First-principles data

At the DFT (r2SCAN) level, a (010)-oriented surface of C5Mo2Si3 in Imm2, No. 44 (7.6 Å thick film) shows an average nearest-neighbour interatomic distance of 1.857 angstrom, a z_max − z_min of the slab's atomic positions of 6.383 angstrom and a min. internuclear distance of 1.796 angstrom.
According to DFT (r2SCAN), the (010) surface of LaY5Sb6 in C2/m (6.5 Å film) has an average nearest-neighbour interatomic distance of 3.078 angstrom, a z_max − z_min of the slab's atomic positions of 4.741 angstrom and a min. internuclear distance of 3.006 angstrom.
According to DFT (r2SCAN), the (10-10) surface of BaMgAu in P-62m (21.0 Å film) has an average nearest-neighbour interatomic distance of 3.036 angstrom, a z_max − z_min of the slab's atomic positions of 20.65 angstrom and a min. internuclear distance of 2.801 angstrom.
According to DFT (PBEsol), a (110) surface slab of MnRhTe (ca. 11 Å thick, in the ordered crystal's own setting, outermost Mn sites occupied by Cd) has an average nearest-neighbour interatomic distance of 2.573 angstrom, a separation of the outermost nuclei along the surface normal of 9.295 angstrom and a minimum distance d_min from a substitution site to any atom in the rest of the slab of 2.760 angstrom.
According to r²SCAN+rVV10, a sheet of TlF in Pbcm (2 layers) has an average nearest-neighbour interatomic distance of 2.428 angstrom, a separation of the outermost nuclei along the surface normal of 9.368 angstrom and an average spacing between neighboring layers of 6.163 angstrom.
According to DFT (PBEsol), a (010) surface slab of Ga2PSb (~7 Å slab cut parallel to {11-20} of the hexagonal parent structure, with B occupying the outermost Ga sites) has an average nearest-neighbour interatomic distance of 2.130 angstrom, a separation of the outermost nuclei along the surface normal of 5.148 angstrom and a minimum distance d_min from a substitution site to any atom in the rest of the slab of 1.937 angstrom.
At the hybrid DFT (HSE06) level, the (101) surface of AgTaO3 in P4/mbm (9.6 Å film) shows an average nearest-neighbour interatomic distance of 1.972 angstrom, a z_max − z_min of the slab's atomic positions of 10.13 angstrom and a min. internuclear distance of 1.825 angstrom.
At the hybrid DFT (HSE06) level, a (010)-oriented surface of Hg2Te5Zn3 in Cm, No. 8 (4.4 Å thick film) shows an average nearest-neighbour interatomic distance of 2.621 angstrom, a z_max − z_min of the slab's atomic positions of 2.978 angstrom and a min. internuclear distance of 2.579 angstrom.
At the DFT (PBEsol) level, the (100) surface of Mg4MnSTe4 in I-4 (19.7 Å film) shows an average nearest-neighbour interatomic distance of 2.588 angstrom, a z_max − z_min of the slab's atomic positions of 18.67 angstrom and a min. internuclear distance of 2.459 angstrom.
At the DFT (r2SCAN) level, a (100)-oriented surface of Ag2BaGe2 in I4/mmm, No. 139 (6.8 Å thick film) shows an average nearest-neighbour interatomic distance of 2.730 angstrom, a z_max − z_min of the slab's atomic positions of 4.871 angstrom and a min. internuclear distance of 2.426 angstrom.
According to DFT (PBEsol), a (110)-oriented surface of CdDy in Pm-3m, No. 221 (5.3 Å thick film) has an average nearest-neighbour interatomic distance of 3.117 angstrom, a z_max − z_min of the slab's atomic positions of 2.594 angstrom and a min. internuclear distance of 3.117 angstrom.
According to DFT (r2SCAN), the (10-10) surface of V3Mo2Cr4 in P-3m1 (7.2 Å film) has an average nearest-neighbour interatomic distance of 2.393 angstrom, a z_max − z_min of the slab's atomic positions of 5.815 angstrom and a min. internuclear distance of 2.314 angstrom.
According to DFT (r2SCAN), a (101)-oriented surface of IrNi5Zn4 in P4/mmm, No. 123 (5.2 Å thick film) has an average nearest-neighbour interatomic distance of 2.433 angstrom, a z_max − z_min of the slab's atomic positions of 4.572 angstrom and a min. internuclear distance of 2.335 angstrom.
According to DFT (r2SCAN), a (100)-oriented surface of GaNSr in P4/nmm, No. 129 (3.8 Å thick film) has an average nearest-neighbour interatomic distance of 2.007 angstrom, a z_max − z_min of the slab's atomic positions of 2.222 angstrom and a min. internuclear distance of 1.814 angstrom.
At the DFT (PBEsol) level, a (110) surface slab of Ru3Ti5 (≈9 Å thick, Ru → Fe substitution at the outermost Ru sites) shows an average nearest-neighbour interatomic distance of 2.444 angstrom, a separation of the outermost nuclei along the surface normal of 6.353 angstrom and a minimum distance d_min from a substitution site to any atom in the rest of the slab of 2.390 angstrom.
At the DFT (r2SCAN) level, a (110)-oriented surface of FeTa2V in Fm-3m, No. 225 (6.5 Å thick film) shows an average nearest-neighbour interatomic distance of 2.598 angstrom, a z_max − z_min of the slab's atomic positions of 4.437 angstrom and a min. internuclear distance of 2.502 angstrom.